DFT results

Formula	Space group	Theory	Screened Coulomb repulsion μ
Sc4Te3	#65	a calculation of the electrons' pair interaction (RPA screening on LDA's bands)	0.51